Calculated properties

At the PET-MAD corrected by r²SCAN+rVV10, by classical dynamics level, tetragonal CuTlBrCl2 (I4/mcm) (remark: an upper limit) shows a log Dtr (or upper bound) for Cu in the ideal lattice at T = 600 K of -8.27 log₁₀ of cm²/s. At the PET-MAD corrected by r²SCAN, by classical dynamics level, triclinic copper tin sulfide (Cu8Sn2S9) (P1) (element: Cu, temperature: 600, vacancies: 0) shows a log Dtr (or upper bound) for Cu in the ideal lattice at T = 600 K of -5.93 log₁₀ of cm²/s and a Cu diffusion activation energy Ea (pristine crystal, MD with a DFT-corrected MLIP) of 0.25 eV. At the PET-MAD corrected by r²SCAN, by classical dynamics level, monoclinic thallium copper selenide (TlCu3Se2) (C2/m) (element: Cu, temperature: 600, vacancies: 0) shows a log Dtr (or upper bound) for Cu in the ideal lattice at T = 600 K of -6.50 log₁₀ of cm²/s and a log₁₀ Cu-ion conductivity (or upper bound) of the defect-free crystal at 600 K from MD with a DFT-corrected potential of -1.33 S/cm.